Computed values

Compound  Case  Method  Remark  Result
Ru(0001)-(1×1)-H with H in all fcc hollows  C atom (in C16H40N4Ta, which has no bond to the surface; bonded to 3 H and C; one of 9 alike) of reacted Ta(NtBu)(NEt2)3 (turned into C16H40N4Ta (with H from the slab, with no bond to the surface)), coverage 0.63 × 10¹⁴ cm⁻²  PBEsol ΔSCF on r²SCAN+rVV10 geometries  not checked against measurements; other products may be lower; the hole is probably overscreened in this small cell  core-level C 1s binding-energy shift (relative to C bonded to 3 H and C in gaseous Ta(NtBu)(NEt2)3, a mean over 9 such atoms, after adding the adsorbate-free surface's work function) 0.45 eV
clean β-Si3N4(0001) surface  C atom (in C2F2; bonded to C and F, and to Si of the surface) of reacted hexafluorobutadiene (split into C2F3 (on N and Si), C2F2 (on N and Si) and F (on Si)), coverage 0.67 × 10¹⁴ cm⁻²  PBEsol ΔSCF on r²SCAN+rVV10 geometries  not checked against measurements; the surface is metastable, as it has a lower form; other products may be lower  core-level C 1s binding-energy shift relative to C bonded to 2 C and F in gaseous C4F6 -2.65 eV
bare (010) surface of NiSi (space group Pnma, b < a and b < c)  C atom (bonded to 3 H and N; C-N 1.48 Å; one of 2 alike) of intact adsorbed Ta(NMe2)5, coverage 0.44 × 10¹⁴ cm⁻²  RPBE ΔSCF on r²SCAN+rVV10 geometries  not checked against measurements; the thin slab distorts; the surface is metastable, as it has a lower form; at best metastable, as a reacted form is lower  C 1s BE shift (adsorbate-free surface WF added, ref. C bonded to 3 H and N in PDMAT gas) -0.47 eV
zinc-blende ZnS(110) with a monolayer of H2S (one per top-layer Zn) that is one-third dissociated to SH and H  C atom (in C2H6In; bonded to 3 H and In; one of 2 alike) of the adsorbed product of the step S-H* + InMe3 → S-InMe2* + CH4, coverage 0.82 × 10¹⁴ cm⁻²  HSE06 ΔSCF on r²SCAN+rVV10 geometries  not checked against measurements; the surface is metastable, as it has a lower form; the product may have lower forms  ΔE_B(C 1s) relative to gas-phase TMIn (C bound to 3 H and In) -0.83 eV
hydroxylated hexagonal La2O3(0001) (10.0 OH/nm²)  C atom (in C4H13HfN2O; bonded to 3 H and N; one of 4 alike) of the adsorbed product of the step O-Hf(NMe2)3* + H2O → O-Hf(NMe2)2(OH)* + HNMe2 (earlier: Hf(NMe2)4 binds at O-H and loses NMe2 as HNMe2), coverage 0.83 × 10¹⁴ cm⁻²  PBEsol ΔSCF on r²SCAN+rVV10 geometries  not checked against measurements; one of several forms of this termination; the surface is metastable, as it has a lower form; the product may have lower forms; a little less sure, as it converged slowly  C 1s CLS referenced to C bonded to 3 H and N in free Hf(NMe2)4, average of 8 like atoms -2.00 eV
hydroxylated (0001) surface of α-Al2O3 with a bridging OH density of 15.3 nm⁻²  C atom (in C4H10AlO2; bonded to 3 H and O) of the adsorbed product of the step O-AlMe(OiPr)* + H2O2 → O-Al(OMe)(OiPr)* + H2O (earlier: AlMe2(OiPr) monomer binds at O-H and loses Me as CH4), coverage 0.73 × 10¹⁴ cm⁻²  HSE06 ΔSCF on r²SCAN+rVV10 geometries  not checked against measurements; the product may have lower forms  C 1s binding energy shift relative to C bonded to 3 H and Al in gas-phase AlMe2(OiPr) 0.62 eV
bare (0001)-oriented cobalt surface  C atom (bonded to 3 H and C; 3.8 Å above the adsorbate-free surface's top heavy atom) of intact adsorbed AlEt3, coverage 1.19 × 10¹⁴ cm⁻²  r²SCAN ΔSCF on r²SCAN+rVV10 geometries  not checked against measurements; partly dissociated, with a bond stretched by over 18%; at best metastable, as a reacted form is lower; the hole is probably overscreened in this small cell  core-level C 1s binding-energy shift (relative to C bonded to 3 H and C in gaseous AlEt3, after adding the adsorbate-free surface's work function) -0.91 eV; final-state (screening) part of the C 1s shift (relative to C bonded to 3 H and C in gaseous AlEt3, after adding the adsorbate-free surface's work function) -1.76 eV
amorphous InGaZnO4 with a surface OH density of 6.9 nm⁻²  C atom (in a molecule with no bond to the surface; bonded to O and Mo; one of 6 alike) of intact adsorbed Mo(CO)6, coverage 0.86 × 10¹⁴ cm⁻²  r²SCAN ΔSCF on r²SCAN+rVV10 geometries  not checked against measurements; one small patch, and a learned potential made the glass; the surface is metastable, as it has a lower form  C 1s CLS relative to the C bonded to O and Mo in gas-phase molybdenum hexacarbonyl -1.19 eV; initial-state part of the C 1s shift (relative to C bonded to O and Mo in gaseous hexacarbonylmolybdenum) -0.29 eV; final-state (screening) part of the C 1s shift (relative to C bonded to O and Mo in gaseous hexacarbonylmolybdenum) -0.90 eV
bare (110)-oriented molybdenum surface  C atom (in C11H10Co2O5; bonded to O and Co, and to 3 Mo of the surface; one of 4 alike) of the adsorbed product of the step CCTBA → CO* + C11H10Co2O5* (CCTBA dissociates at its Co-C bond), coverage 0.89 × 10¹⁴ cm⁻²  r²SCAN ΔSCF on r²SCAN+rVV10 geometries  not checked against measurements; the product may have lower forms  core-level C 1s binding-energy shift (relative to C bonded to O and Co in gaseous CCTBA, a mean over 6 such atoms, after adding the adsorbate-free surface's work function) -3.95 eV; initial-state part of the C 1s shift (relative to C bonded to O and Co in gaseous CCTBA, a mean over 6 such atoms, after adding the adsorbate-free surface's work function) -0.54 eV; final-state (screening) part of the C 1s shift (relative to C bonded to O and Co in gaseous CCTBA, a mean over 6 such atoms, after adding the adsorbate-free surface's work function) -3.41 eV
SiO2(101) (α-cristobalite, single SiOH: 4.9 nm⁻²)  C atom (in C6H19N3Sb; bonded to 3 H and N; C-N 1.48 Å; one of 2 alike) of reacted Sb(NMe2)3 (turned into C6H19N3Sb (with H from the slab, on O)), coverage 0.61 × 10¹⁴ cm⁻²  PBEsol ΔSCF on r²SCAN+rVV10 geometries  not checked against measurements; other products may be lower; less sure, as electrons probably drifted into a level that the hole pulls down  core-level C 1s binding-energy shift (relative to C bonded to 3 H and N in gaseous Sb(NMe2)3) 0.84 eV
bare Ta(110)  C atom (bonded to 3 H and N; one of 6 alike) of intact adsorbed HfCp(NMe2)3, coverage 0.81 per nm²  RPBE ΔSCF on r²SCAN+rVV10 geometries  not checked against measurements; partly dissociated, with a bond stretched by over 18%  chemical shift ΔE_b of the C 1s core level, vacuum-referenced by adding the adsorbate-free surface's work function, relative to C bound to 3 H and N in an isolated HfCp(NMe2)3 molecule -0.33 eV
bare (111)-oriented iridium surface  C atom (bonded to 3 H and N; one of 4 alike) of intact adsorbed W(NtBu)2(NMe2)2, coverage 0.63 × 10¹⁴ cm⁻²  PBEsol ΔSCF on r²SCAN+rVV10 geometries  not checked against measurements  core-level C 1s binding-energy shift (relative to C bonded to 3 H and N in gaseous W(NtBu)2(NMe2)2, after adding the adsorbate-free surface's work function) -0.35 eV
hydroxylated (111)-oriented MgO slab with 13.1 bridged OH groups per nm²  C atom (in C5H5MgO3; bonded to H and 2 C; C-C 1.36 to 1.46 Å) of the adsorbed product of the step O-Mg(C5H5)* + O3 → O-Mg(C5H5O3)* (earlier: MgCp2 binds at O-H and loses Cp as CpH), coverage 1.09 × 10¹⁴ cm⁻²  HSE06 ΔSCF on r²SCAN+rVV10 geometries  not checked against measurements; the product may have lower forms  chemical shift of the C 1s binding energy against C with H, 2 C and Mg neighbours in magnesocene vapour -2.09 eV
hydroxylated monoclinic HfO2(-111) surface (2.3 terminal OH/nm², 2.3 bridging OH/nm²)  C atom (bonded to H and C, and to Hf of the surface) of intact adsorbed C2H2, coverage 0.76 × 10¹⁴ cm⁻²  r²SCAN ΔSCF on r²SCAN+rVV10 geometries  not checked against measurements; a bond of the surface opens  C 1s BE shift (ref. C bound to H and C in C2H2 gas) -3.70 eV; C 1s CLS, initial-state component, relative to C bonded to H and C in C2H2(g) -1.23 eV; final-state effect on the C 1s CLS relative to gaseous C2H2 (C bonded to H and C) -2.47 eV
OH/H-terminated Si(100)-(2×1) (one of each per dimer, all OH on the same side of the dimer row)  C atom (in a molecule with no bond to the surface; bonded to 3 H and N; one of 2 alike) of intact adsorbed HNMe2, coverage 0.85 × 10¹⁴ cm⁻²  PBEsol ΔSCF on r²SCAN+rVV10 geometries  not checked against measurements; the surface is metastable, as it has a lower form  C 1s binding-energy shift relative to gas-phase HNMe2 (C bonded to 3 H and N) -1.03 eV
SiO2/4H-SiC structure with polar interfaces  C atom (bonded to 3 C at 1.52 to 1.56 Å; 0.5 Å from the defect's centre; 5.7 Å into the 4H-SiC from the interface at the Si face (0001) of 4H-SiC) at a Si vacancy (charge +1; spin moment 1 μB; 5.8 Å into the 4H-SiC from the interface at the Si face (0001) of 4H-SiC) in a stack  HSE06 ΔSCF  atoms' shifts narrowly missed their lab check; one small model of the interface; the mean of any spin-split line; atoms move off their sites  shift in the carbon 1s core-electron binding energy from its mean inside the pristine 4H-SiC 2.43 eV